bare Ir(111), C atom (bonded to 3 H and C; C-C 1.51 Å) of intact adsorbed acetylacetone (enol), coverage 0.98 per nm²; r2SCAN ΔSCF on r2SCAN+rVV10 geometries (remark: its lab check passed, but had no case like this); C 1s BE (vs. EF, one-point calibration to experiment): 284.08 eV